Task: estimate the GGA-PBEsol result for monoclinic Pd₃PtTe₆ [Cm].
Answer: density of states within about 0.4 eV of the Fermi level 0.423 states/eV per atom and energy of mixing from Pt2Te3 and Pd2Te3 in the R-3m structure 11.49 meV/atom

Task: estimate the HSE result for a neutral vacant In site (Vac_In) (3-fold site) in rhombohedral In₂S (diindium sulfide) [R-3m] (24-atom cell).
Answer: density of states within about 0.4 eV of the Fermi level 0.275 states/eV per atom

Task: estimate the HSE result for Lu on the Sc site (Lu_Sc) (next to 6 Ga, 2 Mn and 6 Sc) in orthorhombic Sc₆MnGa₅ [Immm] (1 in 12).
Answer: density of states within about 0.4 eV of the Fermi level 0.286 states/eV per atom

Task: estimate the HSE result for a neutral vacant S site (Vac_S) in hexagonal Sc₂SeS [P6₃/mmc] (32-atom cell) (remark: doubtful: the average over energy may be far from the value at the Fermi level itself, and can even change the other way).
Answer: density of states within about 0.4 eV of the Fermi level 0.364 states/eV per atom

Task: estimate the HSE result for a neutral vacant Y site (Vac_Y) in tetragonal LaYRh₄Si₄ [P4/mmm] (40-atom cell).
Answer: density of states within about 0.4 eV of the Fermi level 0.318 states/eV per atom

Task: estimate the r²SCAN result for a neutral vacant Cu site (Vac_Cu) (6-fold site) in rhombohedral Mn₃Cu₃Se₈ [R-3m] (28-atom cell).
Answer: density of states within about 0.4 eV of the Fermi level 0.512 states/eV per atom, spin polarisation near the Fermi level 40.33 %, net spin moment of the cell 17.18 μB and largest spin moment on one atom 3.588 μB

Task: estimate the optB88-vdW result for monoclinic Hf₂NbSnS₈ [P2/m].
Answer: density of states within about 0.4 eV of the Fermi level 0.283 states/eV per atom

Task: estimate the BEEF-vdW result for Zn on the Al site (Zn_Al) in cubic Ni₇Al [Fm-3m] (1 in 4).
Answer: density of states within about 0.4 eV of the Fermi level 1.284 states/eV per atom, spin polarisation near the Fermi level -47.12 %, net spin moment of the cell 11.72 μB and largest spin moment on one atom 0.515 μB